Formula; Case; Theory; Remark; Isotropic ¹⁷O hyperfine coupling [MHz]; Principal ¹⁷O hyperfine value (smallest in size) [MHz]; Principal ¹⁷O hyperfine value (middle in size) [MHz]; Principal ¹⁷O hyperfine value (largest in size) [MHz]
InGaZnO₄ quenched into the amorphous state at 3 K ps⁻¹; "O atom (neighbours Zn at 1.95 Å (which has 4 O), Zn at 1.96 Å (4 O), In at 2.07 Å (4 O); 2.32 Å from the defect) at an O vacancy (charge +1; the missing O was bonded to 1 In, 1 Ga and 2 Zn; nearest metals Ga at 1.8 Å, Zn at 1.9 Å, In at 2.5 Å, Zn at 2.8 Å and Ga at 3.6 Å)"; HSE06 on r²SCAN geometries; "not checked against measurements; a learned potential made the glass; it may ionize in a larger cell; this form is never the stable one in HSE06"; -80.0; -66.0; -67.0; -107